crystal & symmetry & case & functional & remark & surface energy [J/m²] \\
\hline
Ta3Mo4 & R-3m, no. 166 & (0001) face, 6.5 Å film & HISS & doubtful: it includes the strain energy of another functional's geometry & 4.20 \\
TiNb4Mo5 & P4/mmm, no. 123 & (1 0 1) face, 12.5 Å film & HISS & doubtful: it includes the strain energy of another functional's geometry & 2.98 \\
Ca4Ag2Ga & R-3m, no. 166 & (0001) face, 8.3 Å film & HSE06 & doubtful: it includes the strain energy of another functional's geometry & 0.43 \\
Ir2Ni & Immm, no. 71 & (1 1 0) face, 13.0 Å film & LDA (VWN) & doubtful: it includes the strain energy of another functional's geometry & 2.66 \\
Hf5Te4 & I4/m, no. 87 & (1 1 0) face, 7.5 Å film & HSE03 & doubtful: it includes the strain energy of another functional's geometry & 0.52 \\
RuInO4 & P2/c, no. 13 & (0 0 1) face, 7.8 Å film & HSE06 & not the ground state & 1.36 \\
BaMnPF & P4/nmm, no. 129 & (1 0 0) face, 5.9 Å film & r2SCAN+rVV10 & - & 0.97 \\
ordered InP0.4As0.6 & I-4m2, no. 119 & (1 0 0) face, 4.2 Å film & HSE06 & - & 0.47 \\